Simulation summary

PdTeO4 (Cmmm), (111) facet by DFT (r2SCAN) → work function 6.23 eV